Simulation summary

RPBE on r2SCAN geometries predicts that Re_Ta substitutional defect in amorphous Ru50Ta50 (mean over sites) (remark: the same calculation in r2SCAN missed its lab check; a learned potential made the glass; only 1 site gave a value; sites were chosen for an easy hop of the host's atom) has an activation energy of the vacancy hop relative to that of Ta itself (difference in barriers minus vacancy binding) of 0.17 eV.
optB88-vdW//rev-vdW-DF2 gives the reaction MoF6* + H* → MoF5* + HF* on Mo(321) precovered with 10.8 H per nm² (1.11 nm² cell) (remark: the same calculation in rev-vdW-DF2 missed its lab check on clean surfaces' barriers; the barrier may be too low, as DFT didn't follow the whole path; only an estimate, as no saddle converged; the clean surface's value is doubtful) a ΔΔE_TS (covered − clean, each vs. gas phase) of 2.26 eV.
r2SCAN meta-GGA predicts that the C-N pair (interstitial C and interstitial N) in Ir (Fm-3m) (108-site supercell, 3.36 Å apart, sharing 1 host neighbour, C beside 6 Ir, N beside 4 Ir) has a V_rel(pair) − ΣV_rel(isolated defects) of 0.4 Å3, a maximum host-atom displacement of 0.26 Å, a Bader charge on C of -0.61 e, a shortest carbon-iridium distance of 1.97 Å, a Bader charge on N of -0.85 e and a shortest nitrogen-iridium distance of 1.90 Å.
RPBE//rev-vdW-DF2 gives SiF3N(CH3)2* → N(CH3)2* + SiF3* on Si-terminated TaSi2(10-12) (remark: the reactant is unbound in this method, so this means little) an activation energy from the adsorbed reactant of 0.61 eV.